## TiNb2Si6 [C222, orthorhombic], As_Si (next to 4 Nb, 9 Si and 1 Ti), 1-in-24 replacement
MACE-MPA-0 (machine-learned potential) results
substitutional energy: 0.43 eV

## In3BiTe [P21/m, monoclinic]
r2SCAN results
computed band gap: 0.00 eV

## Sc2Ag2C(10-11) [R-3m, rhombohedral], t_film = 11.2 Å
HSEsol results
average DOS within approximately ±0.2 eV of the Fermi level: 0.368 states/eV per atom

## Sr2Ag2PBi(11-20) [P3m1, trigonal], t_film = 6.9 Å
PBEsol results
E_vac − E_VBM: 4.04 eV

## SrNiGe3 [I4mm, tetragonal], Fe_Ni, 1-in-5 replacement
vdW-DF-cx results
remark: doubtful: it includes the strain energy of another functional's geometry
substitutional energy: 0.77 eV

## TaMoS3Te [P2/m], W substituting for Mo, 1 in 4
vdW-DF results
remark: doubtful: it includes the strain energy of another functional's geometry
substitutional energy: 0.37 eV

## MgSc3Au2(101) [P4/mmm, tetragonal], t_film = 13.0 Å
r2SCAN results
computed band gap: 0.00 eV

## Pd4Cu3As [I4/mmm, tetragonal], neutral Pd_Cu (next to 1 As, 5 Cu and 8 Pd), 32-atom cell, μi = μi(pure element)
r2SCAN results
E_f: 0.10 eV

## TiMoS3Se [R3m], neutral Mo vacancy, 24-atom cell, from the pure elements
r²SCAN+D3(BJ) results
remark: doubtful: it includes the strain energy of another functional's geometry
E_f: 5.78 eV

## Ru2Co(0001) [P-3m1, trigonal], t_film = 18.9 Å
LDA results
remark: doubtful
specific surface energy: 2.95 J m-2

## Zr8GaCo3 [P422, tetragonal]
LDA results
remark: doubtful: it includes the strain energy of another functional's geometry
ΔE_mix vs. I4/mcm Zr2Co and I4/mcm Zr2Ga: 28.69 meV/atom

## BaAu6Si8 [R-3, rhombohedral], Ge_Si (6-fold site), 1-in-16 replacement
optB88-vdW results
average DOS within approximately ±0.4 eV of the Fermi level: 0.363 states/eV per atom